1. As1 Ga1 In1 N1 (Pm), superlattice, 1/1 stacking: GGA-PBEsol mean shortest distance from Ga to any other atom 2.000 Å, mean shortest distance from In to any other atom 2.221 Å